r2SCAN on r2SCAN+rVV10 geometries predicts that a surface W atom (bonded to H and 10 W, and to 2 C of the adsorbate; 0.1 Å above the adsorbate-free surface's top heavy atom) beside reacted ZnEt2 (split into C2H5Zn (on W) and C2H5 (on W)) on clean W(110) (0.88 nm⁻² coverage) (remark: other products may be lower) has a net Bader charge of the tungsten atom in the ground state of 0.26 e and an atoms-in-molecules (AIM) charge on W with the core vacancy present and its charge counted of -0.32 e.